Computed values

At the HSE12 level, LuInSc2Tl4Se8 in No. 12 (remark: doubtful: it includes the strain energy of another functional's geometry) shows a mixing enthalpy with respect to P2/m LuScTl2Se4 and P2/m InScTl2Se4 of 5.377 meV per atom.